Calculated properties

adsorbed CH₂F₂ on amorphous Al₂O₃ at an OH coverage of 7.2 groups per nm², molecular adsorption, coverage 0.90 nm⁻²
functional: r2SCAN+rVV10
remark: one small patch, and a learned potential made the glass; the surface is metastable, as it has a lower form
shortest bond from adsorbate F to surface Al: 2.16 Å
largest change in C-F bond length on adsorption: 0.045 Å
largest change in C-H bond length on adsorption: -0.004 Å